Simulation summary

Task: estimate the HSE06 result for half-Heusler AlLiSi.
Answer: theoretical band gap 0.47 eV

Q: What does HSE06 give for B<sub>2</sub>BaO<sub>6</sub>Pb (space group No. 148)?
A: The theoretical band gap is 3.64 eV.